Calculated properties

Within r2SCAN+rVV10, amorphous 61ZrO2-39TiO2 (mol%) (remark: a learned potential made the glass; this method failed its lab check; its conductivities tend to be low) is found to have a harmonic Allen-Feldman heat conductivity at room temperature of 1.09 W/(m K) and a thermal diffusivity at room temperature of 0.417 mm²/s.
Within r2SCAN+rVV10, amorphous Sb16Te76Se8 (remark: a learned potential made the glass; this method failed its lab check; its conductivities tend to be low) is found to have a harmonic Allen-Feldman heat conductivity at room temperature of 0.158 W/(m K) and a thermal diffusivity at room temperature of 0.137 mm²/s.